{"formula": "Ca2Au17", "sg": "R-3m", "xc": "the RPA on the volume (on r²SCAN's orbitals)", "RPA equilibrium volume [Å^3/atom]": 19.22}
{"formula": "dehydrated hemimorphite (Zn4Si2O7(OH)2)", "xc": "the RPA on the volume (on r²SCAN's orbitals)", "RPA equilibrium volume [Å^3/atom]": 13.73}
{"formula": "rhombohedral In3 Na3 O8 Pd1", "sg": "No. 166", "xc": "the RPA on the volume (on PBEsol's orbitals)", "RPA equilibrium volume [Å^3/atom]": 12.85}
{"formula": "trigonal Ag3 K2 O6 Pb2", "sg": "No. 162", "xc": "the RPA on the volume (on r²SCAN's orbitals)", "RPA equilibrium volume [Å^3/atom]": 16.88}